With r²SCAN+rVV10, we obtain for ScInTe3 in Cmc21 (orbitals: In Sc Te) a share of Te p at the top of a free layer's filled states of 97 %, a share of In s at the bottom of a free layer's empty states of 24 %, a share of In p at the bottom of a free layer's empty states of 5 %, a share of Sc s at the bottom of a free layer's empty states of 0.00 %, a share of Sc d at the bottom of a free layer's empty states of 49 % and a share of Te s at the bottom of a free layer's empty states of 4 %.